Simulation summary

We ran r²SCAN+rVV10 on the reaction SiH4(g) → SiH3* + H* (dissociative adsorption) at two bonded surface atoms (bare Si and bare Si) on otherwise H-terminated Si(110) (1.25 nm² surface cell) and found that its R(Si-Si) in the transition-state geometry, new bond is 2.84 Å, its transition-state interatomic distance of the H–Si bond made in the reaction is 1.60 Å, its transition-state interatomic distance of the Si–H bond broken in the reaction is 1.72 Å and its lower bound on the size of the imaginary frequency along the reaction coordinate at the TS is 205 cm⁻¹.